Simulation summary

Fe4IrPd3 [P4/mmm, No. 123] by r2SCAN -> formation energy per atom -0.1 eV/atom
C10H8BI2N2 [P-1, No. 2] by PBEsol+D3(BJ) (remark: doubtful: it includes the strain energy of another functional's geometry) -> formation energy per atom -0.1 eV/atom
Fe2KSe2 [I4/mmm] by PET-OMat-S (machine-learned potential) -> formation energy per atom -0.5 eV/atom
Ba4SnH10 [I4/m] by PBEsol -> formation energy per atom -0.3 eV/atom
CeCoNiAs2 [P4/nmm, No. 129] by SevenNet-l3i5 (machine-learned potential) -> formation energy per atom -0.8 eV/atom
SrB2PbO6 [R-3, No. 148] by BEEF-vdW -> formation energy per atom -2.2 eV/atom
iron digermanide [I4/mcm, No. 140] by rSCAN -> formation energy per atom 0.1 eV/atom
HfTaCSi [R3m, No. 160] by TPSS (remark: doubtful: it includes the strain energy of another functional's geometry) -> formation energy per atom -0.6 eV/atom
MnFe3Ga4 [R3, No. 146] by r2SCAN (remark: doubtful: it includes the strain energy of another functional's geometry) -> formation energy per atom 0.0 eV/atom
Sc4Au4Te7Se [R3m, No. 160] by PBEsol -> formation energy per atom -0.6 eV/atom
rock-salt HfN [Fm-3m] by SOGGA11 -> formation energy per atom -1.9 eV/atom [experimental value: formation enthalpy = -88.24 kcal/mol (cubic)]
WMoCo3Al3 [Pmm2] by PBEsol (remark: doubtful: it relaxed to a cell whose proportions differ from the given one's by over 8%) -> formation energy per atom -0.1 eV/atom
W4CoAl3 [Cm, No. 8] by HSE06 -> formation energy per atom 0.0 eV/atom
Ti2S3Se [Pm, No. 6] by N12 (remark: doubtful: it includes the strain energy of another functional's geometry) -> formation energy per atom -1.1 eV/atom
La2Pd2Au3 [C2/m] by PET-OMAD-S (machine-learned potential) -> formation energy per atom -0.8 eV/atom
Pt4Rh [I4/m] by RPA@PBEsol (remark: doubtful: it includes the strain energy of another functional's geometry) -> formation energy per atom 0.0 eV/atom
MgScAg2 [P4/mmm, No. 123] by r²SCAN+SOC (remark: doubtful: it includes the strain energy of another functional's geometry) -> formation energy per atom -0.3 eV/atom
SnIn2Se2Te2 [Imm2, No. 44] by GAM (remark: doubtful: it includes the strain energy of another functional's geometry) -> formation energy per atom -0.1 eV/atom
La4Os4AlGa [C2, No. 5] by r2SCAN -> formation energy per atom -0.3 eV/atom
V2TiReS8 [Pmm2] by HSE06+D3(BJ) -> formation energy per atom -1.1 eV/atom
MgYRh2Si2 [P-3m1, No. 164] by r2SCAN -> formation energy per atom -0.9 eV/atom
HfMnSb [P4/nmm, No. 129] by LDA (remark: doubtful: it includes the strain energy of another functional's geometry) -> formation energy per atom -0.3 eV/atom
NbPb2S5Se [P3m1] by MACE-MPA-0 (machine-learned potential) (remark: doubtful: it includes the strain energy of another functional's geometry) -> formation energy per atom -0.2 eV/atom
KPrS2 [R-3m, No. 166] by PBEsol -> formation energy per atom -1.8 eV/atom
K4Au4SnPb [C2, No. 5] by MS-PBEl (remark: doubtful: it includes the strain energy of another functional's geometry) -> formation energy per atom -0.3 eV/atom
Ni5PbSi [P4/mmm, No. 123] by HSE06 (remark: doubtful: it includes the strain energy of another functional's geometry) -> formation energy per atom -0.2 eV/atom
MnAg5 [Amm2, No. 38] by HSE06 (remark: not the ground state; doubtful: it includes the strain energy of another functional's geometry) -> formation energy per atom 0.0 eV/atom
Ti3WCoAl5 [P4mm, No. 99] by N12 (remark: doubtful: it includes the strain energy of another functional's geometry) -> formation energy per atom -0.4 eV/atom
Fe5Si2Ge [I4/mmm] by r2SCAN (remark: doubtful: it includes the strain energy of another functional's geometry) -> formation energy per atom -0.1 eV/atom
Y2InGaAl3P7 [Cm, No. 8] by LAK (remark: doubtful: it includes the strain energy of another functional's geometry) -> formation energy per atom -0.8 eV/atom
Pb2SeS [P4/mmm] by AM05 -> formation energy per atom -0.5 eV/atom
Cr2PdB2 [Immm, No. 71] by r2SCAN (remark: not the ground state; doubtful) -> formation energy per atom 0.0 eV/atom